Ti vacancy in a stack of monoclinic HfO2(010) between TiN(001) electrodes with 7.5 more O per nm², 4.4 Å inside the electrode from interface 1, at a site bonded to 6 N, 9.4×10¹³ per cm² by GGA-PBEsol (remark: one site in one model; only its sign was checked against measurements) => shift of the electron barrier (positive if the effective work function rises) 0.03 eV